Calculated properties

[PBEsol+DMFT at 600 K with U = 12 eV] infinite-layer SrCuO2 in P4/mmm, u: 12.0, double counting: following, kelvin: 600: magnetic-ion share of the DMFT DOS at the gap edge where that share is smaller (0 if gapless or if a wide band sets the gap) = 0.0 %
[PBEsol+DMFT at 600 K with a fixed double counting] DyMnC2 in Amm2, double counting: fixed, kelvin: 600 (remark: 4f levels left out): magnetic-ion share of the DMFT DOS at the gap edge where that share is smaller (0 if gapless or if a wide band sets the gap) = 0.0 %
[PBEsol+DMFT at 600 K] AcMn7O12 in Im-3, double counting: following, kelvin: 600: magnetic-ion share of the DMFT DOS at the gap edge where that share is smaller (0 if gapless or if a wide band sets the gap) = 0.0 %, mean persistent Mn moment (DMFT) = 3.9 Bohr magnetons
[PBEsol+DMFT at 600 K] orthorhombic perovskite CaVO3, double counting: following, kelvin: 600: magnetic-ion share of the DMFT DOS at the gap edge where that share is smaller (0 if gapless or if a wide band sets the gap) = 0.0 %
[PBEsol+DMFT at 600 K with a fixed double counting] LaMnGe3 in P63/mmc, double counting: fixed, kelvin: 600: magnetic-ion share of the DMFT DOS at the gap edge where that share is smaller (0 if gapless or if a wide band sets the gap) = 0.0 %
[PBEsol+DMFT at 600 K with U = 10.3 eV] high-temperature tetragonal lanthanum cuprate, u: 10.3, double counting: following, kelvin: 600: magnetic-ion share of the DMFT DOS at the gap edge where that share is smaller (0 if gapless or if a wide band sets the gap) = 44 %
[PBEsol+DMFT at 600 K] Rb3Mn4CuP4 in I4/mmm, double counting: following, kelvin: 600: magnetic-ion share of the DMFT DOS at the gap edge where that share is smaller (0 if gapless or if a wide band sets the gap) = 29 %
[PBEsol+DMFT at 600 K with a fixed double counting] Co9NiH2 in P4/m, double counting: fixed, kelvin: 600: magnetic-ion share of the DMFT DOS at the gap edge where that share is smaller (0 if gapless or if a wide band sets the gap) = 0.0 %
[PBEsol+DMFT at 600 K with a fixed double counting] MnNiAs in Pnma, double counting: fixed, kelvin: 600: magnetic-ion share of the DMFT DOS at the gap edge where that share is smaller (0 if gapless or if a wide band sets the gap) = 0.0 %
[PBEsol+DMFT at 600 K] ilmenite-type manganese metagermanate, double counting: following, kelvin: 600: magnetic-ion share of the DMFT DOS at the gap edge where that share is smaller (0 if gapless or if a wide band sets the gap) = 0.0 %
[PBEsol+DMFT at 600 K] K2CuPd3O6 in R-3m: magnetic-ion share of the DMFT DOS at the gap edge where that share is smaller (0 if gapless or if a wide band sets the gap) = 0.0 %
[PBEsol+DMFT at 600 K] CrB2O4 in I-4, double counting: following, kelvin: 600: magnetic-ion share of the DMFT DOS at the gap edge where that share is smaller (0 if gapless or if a wide band sets the gap) = 87 %, mean persistent Cr moment (DMFT) = 3.9 Bohr magnetons
[PBEsol+DMFT at 600 K with a fixed double counting] Na2NiSe2 in C2/m, double counting: fixed, kelvin: 600: magnetic-ion share of the DMFT DOS at the gap edge where that share is smaller (0 if gapless or if a wide band sets the gap) = 0.0 %
[PBEsol+DMFT at 600 K] Rb2NiMnCl6 in P4/mmm, double counting: following, kelvin: 600: magnetic-ion share of the DMFT DOS at the gap edge where that share is smaller (0 if gapless or if a wide band sets the gap) = 24 %
[PBEsol+DMFT at 600 K with a fixed double counting] TiMn2Pt3Sb3 in Imm2, double counting: fixed, kelvin: 600: magnetic-ion share of the DMFT DOS at the gap edge where that share is smaller (0 if gapless or if a wide band sets the gap) = 0.0 %
[PBEsol+DMFT at 600 K with no U on the anions] CoF3 in C2/c, double counting: following, kelvin: 600: magnetic-ion share of the DMFT DOS at the gap edge where that share is smaller (0 if gapless or if a wide band sets the gap) = 75 %